H interstitial in an amorphous In-Ga mixed oxide (In:Ga = 1:5 by moles of metal); r2SCAN (remark: a learned potential made the glass; the activation energy is too high, to judge by measurements); standard deviation over samples of the long-range migration barrier from the deepest site, charge +1 0.12 eV